Crystal, Symmetry, Theory, Remark, Result
Na2PH, I4mm, mTASK, -, hole mass (harmonic mean over directions) 1.131 m_e
GaAl3Ba2O8, P1, HSE06, doubtful, hole mass (harmonic mean over directions) 3.113 m_e
Li3Lu2ScPt3Si3, Imm2, r²SCAN, doubtful, hole mass (harmonic mean over directions) 0.273 m_e
AlInSc2N4, P4mm, TASK, -, hole mass (harmonic mean over directions) 0.565 m_e
Ba2KSbO5, Immm, r²SCAN, doubtful, hole mass (harmonic mean over directions) 1.866 m_e
Na4Fr4Te3Se, I4mm, TASK, -, hole mass (harmonic mean over directions) 1.172 m_e
Ga3AlGeAs2Se, Cm, AK13, -, hole mass (harmonic mean over directions) 0.345 m_e
TaTlRa2O6, Fm-3m, r²SCAN, doubtful, hole mass (harmonic mean over directions) 0.766 m_e
Hg2PbS3, Cc, r²SCAN, -, hole mass (harmonic mean over directions) 0.974 m_e
Sn2SrCs2Se2S2, C2/m, optB88-vdW, -, hole mass (harmonic mean over directions) 0.858 m_e; shear modulus (Hill average) 9.75 GPa; Young's modulus (Hill average) 25.29 GPa; highest zone-centre vibration of the computed cell 257.1 cm⁻¹; Poisson's ratio (Hill average) 0.296; longitudinal speed of sound in a polycrystal 2.794 km/s
AlGaIn2Sb4, I-42m, r²SCAN, -, hole mass (harmonic mean over directions) 0.079 m_e
Ra2SeF2, I4/mmm, r²SCAN+SOC, doubtful, hole mass (harmonic mean over directions) 1.054 m_e